Compound & Case & Theory & Remark & Result \\
\hline
CF$_{3}$ adsorbed at the bare (0001) face of α-Al$_{2}$O$_{3}$ & coverage 0.73 per nm², intact & ωB97M-V//r2SCAN+rVV10 & not checked against measurements & binding energy to the surface (negative if bound) -0.41 eV \\
SiH$_{2}$Cl$_{2}$/β-Si$_{3}$N$_{4}$(0001) with 6.0 NH$_{2}$ and 6.0 NH per nm² & coverage 0.67 per nm², intact & ωB97M-V//r2SCAN+rVV10 & not checked against measurements & binding energy to the surface (negative if bound) -0.65 eV \\
HfCl4 adsorbed on α-cristobalite SiO2(101) with 4.9 OCH3 per nm² & coverage 0.61 per nm², intact & r2SCAN+rVV10 & not checked against measurements; distant slab atoms move, so it may depend on the cell's size & binding energy to the surface (negative if bound) -1.07 eV \\
AlH$_{2}$Cl adsorbed on the Cu(111) surface & - & rev-vdW-DF2 & this method missed its lab check & ΔE$_{ads}$ (negative for stable adsorption) -1.62 eV; E$_{f}$ [reference phases: Al(s), HCl(g), H$_{2}$(g)] -1.80 eV \\
CH$_{3}$OH on Mo(110) precovered with 1.7 ethylbenzene molecules per nm² & 1.75 nm² cell, PhEt: ethylbenzene & optB88-vdW//rev-vdW-DF2 & the same calculation in rev-vdW-DF2 missed its lab check on clean surfaces; the search may have missed a lower arrangement of the layer & ΔE$_{ads}$ (negative for stable adsorption) -0.67 eV \\
HCHO/hydroxylated anatase TiO$_{2}$(001), terminal OH density 4.7 nm⁻² & coverage 0.78 per nm², intact & ωB97M-V//r2SCAN+rVV10 & not checked against measurements; the real surface's reconstruction is left out; at best metastable, as a reacted form is lower in r2SCAN+rVV10 & binding energy to the surface (negative if bound) -0.48 eV \\
N$_{2}$H$_{4}$ adsorbed on a bare RuAl(110) slab & coverage 1.00 per nm², intact & RPBE & the same calculation in r2SCAN+rVV10 missed its lab check & binding energy to the surface (negative if bound) -0.71 eV \\
Co(tmeda)Cl2 adsorbed on Al/Co-terminated CoAl(110) & tmeda: tetramethylethylenediamine & RPBE//rev-vdW-DF2 & the same calculation in rev-vdW-DF2 missed its lab check; may include the slab's own magnetism; some starts fell apart, so it may be short-lived & ΔE$_{ads}$ (negative for stable adsorption) -0.16 eV; E$_{form}$ (ref. Co(s), CH$_{4}$(g), NH$_{3}$(g), HCl(g), H$_{2}$(g)) 6.50 eV \\
SiH$_{2}$F$_{2}$ adsorbate on Ni-terminated δ-Ni$_{2}$Si(100) (lattice axes b < a < c) & - & r2SCAN+rVV10//rev-vdW-DF2 & the same calculation in rev-vdW-DF2 missed its lab check & ΔE$_{ads}$ (negative for stable adsorption) -2.13 eV; ΔE$_{f}$ (vs. HF(g), SiH$_{4}$(g), H$_{2}$(g)) -4.73 eV \\
NHNH adsorbed on the Ir(111) surface & - & optB88-vdW//rev-vdW-DF2 & the same calculation in rev-vdW-DF2 missed its lab check & ΔE$_{ads}$ (negative for stable adsorption) -2.06 eV; reaction energy of formation from gaseous NH$_{3}$ and gaseous H$_{2}$ 1.11 eV \\
Zr(NEtMe)4 adsorbed on fluorinated β-Ga2O3(010), with 2.9 terminal F and 8.7 bridging F per nm² & coverage 0.49 per nm², intact & rev-vdW-DF2//r2SCAN+rVV10 & not checked against measurements; the surface is metastable, as it has a lower form; a bond of the surface opens & binding energy to the surface (negative if bound) -3.02 eV \\
SiBr2Cl2 adsorbed on Si-terminated tetragonal MoSi2(112) & - & optB88-vdW//rev-vdW-DF2 & the same calculation in rev-vdW-DF2 missed its lab check & ΔE$_{ads}$ (negative for stable adsorption) -0.60 eV; formation energy (gas-phase reference states: HCl, SiH$_{4}$, HBr, H$_{2}$) -3.76 eV \\
Ni(CO)$_{4}$ on Al/Ni-terminated NiAl(110) with 5.3 preadsorbed CH$_{3}$ per nm² & 0.94 nm² cell & r2SCAN+rVV10//rev-vdW-DF2 & the same calculation in rev-vdW-DF2 missed its lab check on clean surfaces; the layer rearranges into a lower form than its reference & ΔE$_{ads}$ (negative for stable adsorption) -0.51 eV \\
OH adsorbed on Si0.5Ge0.5(100)-(2×1), with one H on each dimer atom & coverage 0.82 per nm², intact & r2SCAN+rVV10 & not checked against measurements; one random arrangement of the alloy; a bond of the surface opens & binding energy to the surface (negative if bound) -2.76 eV \\
fluorine adatom on the (110) surface of tungsten & - & optB88-vdW//rev-vdW-DF2 & the same calculation in rev-vdW-DF2 missed its lab check & ΔE$_{ads}$ (negative for stable adsorption) -5.06 eV; reaction energy of formation from gaseous HF and gaseous H$_{2}$ -1.27 eV \\
SiF$_{2}$* on Si-terminated Mo$_{3}$Si(110) & - & rev-vdW-DF2 & this method missed its lab check & ΔE$_{ads}$ (negative for stable adsorption) -1.95 eV; ΔE$_{f}$ (vs. HF(g), SiH$_{4}$(g), H$_{2}$(g)) -3.04 eV \\